{"formula": "MgCdIn4O8", "sg": "No. 160", "case": "neutral In monovacancy (4-fold site), 28-atom supercell", "xc": "r2SCAN+D4", "calculated largest gap near E_F [eV]": 1.188, "calculated E_gap (HOMO-LUMO) [eV]": 0.000}
{"formula": "Zn2Si2P3Sb", "sg": "No. 5", "xc": "optPBE-vdW", "heat of formation [eV/atom]": -0.20}
{"formula": "Mg2SiO4", "sg": "P-3m1", "case": "Sb substituting for Si, 1 in 6", "xc": "GGA-PBEsol", "ΔE_sub [eV]": 6.61}
{"formula": "Mn3Si2Te6", "sg": "No. 163", "case": "neutral Te monovacancy, 44-atom supercell", "xc": "r²SCAN", "remark": "not the ground state", "average nearest-neighbor outward relaxation at the defect site [angstrom]": 0.067, "maximum host-atom displacement [angstrom]": 0.443}